DFT results

TASK gives Ga substituting for C in SrMgC2O6 [R-3] (1 in 8) a net spin moment of the cell of 0.998 μB and a largest spin moment on one atom of 0.172 μB. MACE-MPA-0 (machine-learned potential) gives the (100) surface of MgGa2SiAs4 [I-42m] (11.5 Å film) a surface energy of 1.0 J/m2. rVV10 predicts that a 2D form of Sn$_{2}$TeS$_{6}$ [P$\bar{3}$1m] (4 layers thick) has an electron affinity of 5.4 eV. r2SCAN gives NaLi$_{2}$Rh$_{3}$S$_{6}$ (sodium lithium rhodium sulfide) [R$\bar{3}$] a transverse speed of sound in a polycrystal of 2.993 km/s and an elastic Debye temperature of 389.3 K. r2SCAN gives the (11-20) surface of PtNi2Cu3 [P3m1] (7.8 Å film) a net magnetic moment of 0.3 μB/atom. HSE06 predicts that a neutral Si vacancy defect (site 3 of 3) in La$_{2}$TiIr$_{3}$Si$_{4}$ (lanthanum titanium iridium silicide) [P$\bar{4}$m2] (30-atom cell, μ$_{i}$ = μ$_{i}$(pure element)) (remark: doubtful: it includes the strain energy of another functional's geometry) has a formation energy of 2.8 eV. DD-r2SCANH predicts that F on the O site (site 2 of 3) in BaO$_{6}$Cl$_{2}$ [Fdd2] (substitution level 1/24) (remark: doubtful) has a calculated widest gap near the Fermi level of 5.569 eV. HSE06 gives the (11$\bar{2}$0) face of TiTaNb$_{2}$C$_{3}$ (titanium tantalum niobium carbide) [R3m] (film thickness 4.7 Å) a density of states within about 0.2 eV of the Fermi level of 0.448 states/eV per atom. r2SCAN gives the (101) face of intermetallic Ti$_{3}$Mo$_{2}$Co [P4/mmm] (film thickness 11.6 Å) a mean distance to the nearest neighbour of 2.582 Å, a distance between the film's outermost nuclei of 10.41 Å and a shortest distance between two atoms of 2.521 Å. HSEsol+SOC predicts that the (001) face of CaMgGe (calcium magnesium germanide) [Pnma] (film thickness 12.4 Å) has a calculated band gap of 0.3 eV. LDA gives intermetallic Ni$_{3}$Sn [I4/mmm] a density of states within about 0.4 eV of the Fermi level of 0.987 states/eV per atom. WC gives LaBi$_{2}$Sc$_{3}$O$_{9}$ (lanthanum bismuth scandium oxide) [Cm] (remark: doubtful: it includes the strain energy of another functional's geometry) a formation energy of -2.7 eV/atom. PBEsol predicts that intermetallic MnPd$_{3}$Ga$_{2}$ [P4/mmm] has a density of states within about 0.2 eV of the Fermi level of 0.489 states/eV per atom, a spin polarisation near the Fermi level of -13.38 % and a largest spin moment on one atom of 3.902 μB. PBEsol gives intermetallic Mn$_{2}$Fe$_{5}$ [P$\bar{1}$] a longitudinal speed of sound in a polycrystal of 6.714 km/s, a transverse speed of sound in a polycrystal of 3.557 km/s and an elastic Debye temperature of 536.6 K. PET-OMAD-S (machine-learned potential) predicts that Pb$_{5}$S$_{2}$SeTe$_{2}$ [C2/m] (remark: without LO-TO splitting) has a highest zone-center phonon frequency of 177 cm-1. LDA gives NbVI$_{6}$ (niobium vanadium iodide) [P$\bar{3}$1m] (remark: doubtful: the moment doesn't fit the electron count, so bands are partly filled on this k-mesh) a largest spin moment on one atom of 2.042 μB.